Simulation summary

r2SCAN+rVV10 gives PrPdIn (space group P-62m) a current spin polarization P (majority minus minority) of 0.0 %, a root mean square Fermi velocity of 3.31 10⁵ m/s, a lowest Drude plasma frequency in any crystal direction of 2.99 eV, a ρλ of 16.7 10⁻¹⁶ Ω m², a resistivity times electron mean free path along the axis where the product is smallest of 10.5 10⁻¹⁶ Ω m² and a ρλ figure of merit along the least favorable axis of 23.8 10⁻¹⁶ Ω m².

r2SCAN gives fcc niobium dihydride a maximum phonon frequency ω_max at the Gamma point (no NAC) of 1294 cm-1, a lowest optic-mode frequency ω_opt,min of 1059 cm-1 and a ν(H) for oscillation in unison with its own images of 1177 cm-1.

PBEsol gives ThAu2 (space group P6/mmm, No. 191) a square-wire resistivity ρ (w = 8 nm, T = 300 K) of 25.7 uOhm cm.

HSE06 gives SrHF (space group P4/nmm) a computed energy band gap of 4.03 eV.